First-principles data

## C$_{12}$H$_{13}$F$_{3}$N$_{2}$O$_{5}$ (P1, No. 1)
r2SCAN+rVV10 shifted to the HSE06 gap results
threshold energy for direct absorption of 1 per micrometer: 3.23 eV
calculated absorption edge offset above E$_{g}$: 0.01 eV
threshold energy for direct absorption of 10 per micrometer: 3.24 eV
direct-transition absorption coefficient α(589 nm): 0.00 per μm
theoretical maximum power conversion efficiency of a 0.5 μm thick solar cell from direct absorption: 2.6 %

## C12H14CdN4O7S (Cc)
r2SCAN+rVV10 shifted to the HSE06 gap results
threshold energy for direct absorption of 1 per micrometer: 3.57 eV
calculated absorption edge offset above E$_{g}$: 0.05 eV
threshold energy for direct absorption of 10 per micrometer: 4.84 eV
direct-transition absorption coefficient α(589 nm): 0.00 per μm
theoretical maximum power conversion efficiency of a 0.5 μm thick solar cell from direct absorption: 0.8 %

## CaMnO$_{8}$Se$_{2}$ (R-3, No. 148)
r2SCAN+U shifted to the HSE06 gap results
threshold energy for direct absorption of 1 per micrometer: 4.93 eV
calculated absorption edge offset above E$_{g}$: 1.02 eV
threshold energy for direct absorption of 10 per micrometer: 5.63 eV
direct-transition absorption coefficient α(589 nm): 0.00 per μm
theoretical maximum power conversion efficiency of a 0.5 μm thick solar cell from direct absorption: 0.0 %

## Al$_{2}$Cl$_{8}$NaTl (R-3, No. 148)
r2SCAN shifted to the HSE06 gap+SOC results
threshold energy for direct absorption of 1 per micrometer: 5.94 eV
calculated absorption edge offset above E$_{g}$: 0.00 eV
threshold energy for direct absorption of 10 per micrometer: 5.94 eV
direct-transition absorption coefficient α(589 nm): 0.00 per μm
theoretical maximum power conversion efficiency of a 0.5 μm thick solar cell from direct absorption: 0.0 %

## BeEuGd$_{2}$O$_{5}$ (P2$_{1}$/c, No. 14)
r2SCAN shifted to the HSE06 gap results
threshold energy for direct absorption of 1 per micrometer: 2.80 eV
calculated absorption edge offset above E$_{g}$: 0.12 eV
threshold energy for direct absorption of 10 per micrometer: 2.98 eV
direct-transition absorption coefficient α(589 nm): 0.00 per μm
theoretical maximum power conversion efficiency of a 0.5 μm thick solar cell from direct absorption: 6.9 %

## F$_{2}$ITl$_{3}$ (P2$_{1}$/m, No. 11)
r2SCAN+rVV10 shifted to the HSE06 gap results
threshold energy for direct absorption of 1 per micrometer: 3.50 eV
calculated absorption edge offset above E$_{g}$: 0.35 eV
threshold energy for direct absorption of 10 per micrometer: 3.67 eV
direct-transition absorption coefficient α(589 nm): 0.00 per μm
theoretical maximum power conversion efficiency of a 0.5 μm thick solar cell from direct absorption: 1.2 %

## MgMnO$_{6}$Te (P-31c, No. 163)
r2SCAN+U shifted to the HSE06 gap results
threshold energy for direct absorption of 1 per micrometer: 4.21 eV
calculated absorption edge offset above E$_{g}$: 0.22 eV
threshold energy for direct absorption of 10 per micrometer: 4.34 eV
direct-transition absorption coefficient α(589 nm): 0.00 per μm
theoretical maximum power conversion efficiency of a 0.5 μm thick solar cell from direct absorption: 0.0 %

## CaCr$_{2}$O$_{8}$Pb (P-3m1, No. 164)
r2SCAN shifted to the HSE06 gap results
threshold energy for direct absorption of 1 per micrometer: 3.86 eV
calculated absorption edge offset above E$_{g}$: 0.29 eV
threshold energy for direct absorption of 10 per micrometer: 4.02 eV
direct-transition absorption coefficient α(589 nm): 0.00 per μm
theoretical maximum power conversion efficiency of a 0.5 μm thick solar cell from direct absorption: 0.1 %

## BiCu$_{2}$LiO$_{4}$ (P4/nmm, No. 129)
r2SCAN shifted to the HSE06 gap results
threshold energy for direct absorption of 1 per micrometer: 3.06 eV
calculated absorption edge offset above E$_{g}$: 0.17 eV
threshold energy for direct absorption of 10 per micrometer: 3.11 eV
direct-transition absorption coefficient α(589 nm): 0.00 per μm
theoretical maximum power conversion efficiency of a 0.5 μm thick solar cell from direct absorption: 3.6 %

## CdNiGe2O6 (C2/c)
r2SCAN+U shifted to the HSE06 gap results
threshold energy for direct absorption of 1 per micrometer: 4.12 eV
calculated absorption edge offset above E$_{g}$: 0.78 eV
threshold energy for direct absorption of 10 per micrometer: 4.98 eV
direct-transition absorption coefficient α(589 nm): 0.00 per μm
theoretical maximum power conversion efficiency of a 0.5 μm thick solar cell from direct absorption: 0.2 %

## MgMn3Te4 (P-4m2)
r2SCAN+rVV10 shifted to the HSE06 gap results
threshold energy for direct absorption of 1 per micrometer: 3.20 eV
calculated absorption edge offset above E$_{g}$: 0.24 eV
threshold energy for direct absorption of 10 per micrometer: 3.36 eV
direct-transition absorption coefficient α(589 nm): 0.00 per μm
theoretical maximum power conversion efficiency of a 0.5 μm thick solar cell from direct absorption: 2.9 %

## K3DyY2Se6 (C2/m)
r2SCAN+rVV10 shifted to the HSE06 gap results
remark: 4f levels left out
threshold energy for direct absorption of 1 per micrometer: 3.58 eV
calculated absorption edge offset above E$_{g}$: 0.84 eV
threshold energy for direct absorption of 10 per micrometer: 3.67 eV
direct-transition absorption coefficient α(589 nm): 0.00 per μm
theoretical maximum power conversion efficiency of a 0.5 μm thick solar cell from direct absorption: 0.7 %

## 9R-cesium nickel fluoride
r2SCAN+U shifted to the HSE06 gap results
threshold energy for direct absorption of 1 per micrometer: 6.29 eV
calculated absorption edge offset above E$_{g}$: 0.19 eV
threshold energy for direct absorption of 10 per micrometer: 6.58 eV
direct-transition absorption coefficient α(589 nm): 0.00 per μm
theoretical maximum power conversion efficiency of a 0.5 μm thick solar cell from direct absorption: 0.0 %

## BrCl$_{3}$Cs$_{4}$ (Cmmm, No. 65)
r2SCAN+rVV10 shifted to the HSE06 gap results
threshold energy for direct absorption of 1 per micrometer: 5.97 eV
calculated absorption edge offset above E$_{g}$: 0.09 eV
threshold energy for direct absorption of 10 per micrometer: 6.47 eV
direct-transition absorption coefficient α(589 nm): 0.00 per μm
theoretical maximum power conversion efficiency of a 0.5 μm thick solar cell from direct absorption: 0.0 %

## RbK2UCl6 (R3)
r2SCAN+U shifted to the HSE06 gap results
threshold energy for direct absorption of 1 per micrometer: 3.19 eV
calculated absorption edge offset above E$_{g}$: 0.13 eV
threshold energy for direct absorption of 10 per micrometer: 3.49 eV
direct-transition absorption coefficient α(589 nm): 0.00 per μm
theoretical maximum power conversion efficiency of a 0.5 μm thick solar cell from direct absorption: 1.7 %

## potassium nitrate phase IV (Pnma, No. 62)
r2SCAN shifted to the HSE06 gap results
threshold energy for direct absorption of 1 per micrometer: 5.47 eV
calculated absorption edge offset above E$_{g}$: 0.07 eV
threshold energy for direct absorption of 10 per micrometer: 5.82 eV
direct-transition absorption coefficient α(589 nm): 0.00 per μm
theoretical maximum power conversion efficiency of a 0.5 μm thick solar cell from direct absorption: 0.0 %

## AgCs$_{2}$F$_{7}$Zn$_{2}$ (I4/mmm, No. 139)
r2SCAN shifted to the HSE06 gap results
threshold energy for direct absorption of 1 per micrometer: 6.44 eV
calculated absorption edge offset above E$_{g}$: 1.29 eV
threshold energy for direct absorption of 10 per micrometer: 6.97 eV
direct-transition absorption coefficient α(589 nm): 0.00 per μm
theoretical maximum power conversion efficiency of a 0.5 μm thick solar cell from direct absorption: 0.0 %

## C$_{8}$H$_{20}$BNaO$_{4}$ (P2$_{1}$2$_{1}$2, No. 18)
r2SCAN+rVV10 shifted to the HSE06 gap results
threshold energy for direct absorption of 1 per micrometer: 6.79 eV
calculated absorption edge offset above E$_{g}$: 0.41 eV
threshold energy for direct absorption of 10 per micrometer: 8.30 eV
direct-transition absorption coefficient α(589 nm): 0.00 per μm
theoretical maximum power conversion efficiency of a 0.5 μm thick solar cell from direct absorption: 0.0 %

## F$_{3}$Ge (R-3, No. 148)
r2SCAN shifted to the HSE06 gap results
threshold energy for direct absorption of 1 per micrometer: 5.95 eV
calculated absorption edge offset above E$_{g}$: 0.18 eV
threshold energy for direct absorption of 10 per micrometer: 6.09 eV
direct-transition absorption coefficient α(589 nm): 0.00 per μm
theoretical maximum power conversion efficiency of a 0.5 μm thick solar cell from direct absorption: 0.0 %

## AsHO$_{4}$Sr (P2/c, No. 13)
r2SCAN shifted to the HSE06 gap results
threshold energy for direct absorption of 1 per micrometer: 5.79 eV
calculated absorption edge offset above E$_{g}$: 0.16 eV
threshold energy for direct absorption of 10 per micrometer: 6.90 eV
direct-transition absorption coefficient α(589 nm): 0.00 per μm
theoretical maximum power conversion efficiency of a 0.5 μm thick solar cell from direct absorption: 0.0 %

## BrFr$_{2}$HO (P2$_{1}$/m, No. 11)
r2SCAN+rVV10 shifted to the HSE06 gap results
threshold energy for direct absorption of 1 per micrometer: 4.77 eV
calculated absorption edge offset above E$_{g}$: 0.43 eV
threshold energy for direct absorption of 10 per micrometer: 5.93 eV
direct-transition absorption coefficient α(589 nm): 0.00 per μm
theoretical maximum power conversion efficiency of a 0.5 μm thick solar cell from direct absorption: 0.0 %

## C$_{5}$H$_{5}$CdIN$_{6}$O (P2$_{1}$/c, No. 14)
r2SCAN+rVV10 shifted to the HSE06 gap results
threshold energy for direct absorption of 1 per micrometer: 3.48 eV
calculated absorption edge offset above E$_{g}$: 0.10 eV
threshold energy for direct absorption of 10 per micrometer: 3.67 eV
direct-transition absorption coefficient α(589 nm): 0.00 per μm
theoretical maximum power conversion efficiency of a 0.5 μm thick solar cell from direct absorption: 1.4 %

## C$_{15}$H$_{11}$BrO (P-1, No. 2)
r2SCAN+rVV10 shifted to the HSE06 gap results
threshold energy for direct absorption of 1 per micrometer: 3.16 eV
calculated absorption edge offset above E$_{g}$: 0.17 eV
threshold energy for direct absorption of 10 per micrometer: 3.26 eV
direct-transition absorption coefficient α(589 nm): 0.00 per μm
theoretical maximum power conversion efficiency of a 0.5 μm thick solar cell from direct absorption: 3.2 %

## NaRb$_{3}$S$_{2}$ (Ibam, No. 72)
r2SCAN+rVV10 shifted to the HSE06 gap results
threshold energy for direct absorption of 1 per micrometer: 3.27 eV
calculated absorption edge offset above E$_{g}$: 0.18 eV
threshold energy for direct absorption of 10 per micrometer: 4.04 eV
direct-transition absorption coefficient α(589 nm): 0.00 per μm
theoretical maximum power conversion efficiency of a 0.5 μm thick solar cell from direct absorption: 2.3 %

## K3PdF6 (P21/c)
r2SCAN shifted to the HSE06 gap results
threshold energy for direct absorption of 1 per micrometer: 2.90 eV
calculated absorption edge offset above E$_{g}$: 0.12 eV
threshold energy for direct absorption of 10 per micrometer: 5.98 eV
direct-transition absorption coefficient α(589 nm): 0.00 per μm
theoretical maximum power conversion efficiency of a 0.5 μm thick solar cell from direct absorption: 1.1 %

## BaCaF$_{7}$Fe (P2$_{1}$/c, No. 14)
r2SCAN+U shifted to the HSE06 gap results
threshold energy for direct absorption of 1 per micrometer: 5.55 eV
calculated absorption edge offset above E$_{g}$: 0.30 eV
threshold energy for direct absorption of 10 per micrometer: 6.46 eV
direct-transition absorption coefficient α(589 nm): 0.00 per μm
theoretical maximum power conversion efficiency of a 0.5 μm thick solar cell from direct absorption: 0.0 %

## Bi$_{7}$LaO$_{24}$Ti$_{6}$ (P1, No. 1)
r2SCAN shifted to the HSE06 gap results
threshold energy for direct absorption of 1 per micrometer: 4.26 eV
calculated absorption edge offset above E$_{g}$: 0.45 eV
threshold energy for direct absorption of 10 per micrometer: 4.64 eV
direct-transition absorption coefficient α(589 nm): 0.00 per μm
theoretical maximum power conversion efficiency of a 0.5 μm thick solar cell from direct absorption: 0.0 %

## KCN (potassium cyanide) (R3m, No. 160)
r2SCAN shifted to the HSE06 gap results
threshold energy for direct absorption of 1 per micrometer: 7.25 eV
calculated absorption edge offset above E$_{g}$: 0.55 eV
threshold energy for direct absorption of 10 per micrometer: 7.62 eV
direct-transition absorption coefficient α(589 nm): 0.00 per μm
theoretical maximum power conversion efficiency of a 0.5 μm thick solar cell from direct absorption: 0.0 %

## CdS$_{2}$O$_{6}$F$_{2}$ (cadmium fluorosulfate) (P-3, No. 147)
r2SCAN+rVV10 shifted to the HSE06 gap results
threshold energy for direct absorption of 1 per micrometer: 7.66 eV
calculated absorption edge offset above E$_{g}$: 1.11 eV
threshold energy for direct absorption of 10 per micrometer: 8.09 eV
direct-transition absorption coefficient α(589 nm): 0.00 per μm
theoretical maximum power conversion efficiency of a 0.5 μm thick solar cell from direct absorption: 0.0 %

## Ag$_{2}$MnO$_{8}$SrV$_{2}$ (C2/c, No. 15)
r2SCAN+U shifted to the HSE06 gap results
threshold energy for direct absorption of 1 per micrometer: 3.37 eV
calculated absorption edge offset above E$_{g}$: 0.45 eV
threshold energy for direct absorption of 10 per micrometer: 3.54 eV
direct-transition absorption coefficient α(589 nm): 0.00 per μm
theoretical maximum power conversion efficiency of a 0.5 μm thick solar cell from direct absorption: 1.9 %

## LuMn$_{2}$O$_{5}$ (Pbam, No. 55)
r2SCAN+U shifted to the HSE06 gap results
threshold energy for direct absorption of 1 per micrometer: 3.40 eV
calculated absorption edge offset above E$_{g}$: 0.35 eV
threshold energy for direct absorption of 10 per micrometer: 3.72 eV
direct-transition absorption coefficient α(589 nm): 0.00 per μm
theoretical maximum power conversion efficiency of a 0.5 μm thick solar cell from direct absorption: 2.1 %

## AgBr$_{3}$Li$_{2}$ (Imm2, No. 44)
r2SCAN+rVV10 shifted to the HSE06 gap results
threshold energy for direct absorption of 1 per micrometer: 4.33 eV
calculated absorption edge offset above E$_{g}$: 0.14 eV
threshold energy for direct absorption of 10 per micrometer: 5.33 eV
direct-transition absorption coefficient α(589 nm): 0.00 per μm
theoretical maximum power conversion efficiency of a 0.5 μm thick solar cell from direct absorption: 0.0 %